DFT results

We ran HSE06@PBE on a two-dimensional (2D) nanosheet of trigonal hafnium zirconium selenide HfZr3Se8 (P-3m1, #164) (1L) and found that its calculated band gap Eg is 1.22 eV.
We ran r2SCAN meta-GGA on Ge-site Li in rhombohedral GST124 (GeSb2Te4) (R-3m, #166) (substitution level 1/4) and found that its electronic density of states near the Fermi level (within about 0.4 eV) is 0.413 states/eV per atom.
We ran PET-OMAD-S+D3(BJ) (machine-learned potential) on SnGeC2 (Cm) and found that its energy relative to the composition-weighted average of SnC and GeC in their P63mc forms is 24.70 meV atom⁻¹.
When the neutral Si vacancy (site 2 of 3) in a sheet of HSi3 (32-atom supercell) is calculated with PBE+D3, the WF is 4.68 eV.